DFT results

zinc-blende Si$_{0.5}$Ge$_{0.5}$, +2.4% (110) biaxial strain, out-of-plane dimension fixed; HSE06; calculated band gap: 1.08 eV [measured: Si0.5Ge0.5 (alloy, amorphous): optical gap 1.43 eV (film, hydrogenated a-Si,Ge:H, about 50 at.% Ge, magnetron sputtered, Tauc plot)]
KNaCaSn (F$\bar{4}$3m); LDA; calculated band gap: 0.64 eV
HfPd$_2$In (Fm$\bar{3}$m); OFR2; calculated band gap: 0.00 eV [measured: band gap 0 eV (Heusler, a metal, no gap)]
Ru$_2$CuAl (Pmmm); r2SCAN; calculated band gap: 0.00 eV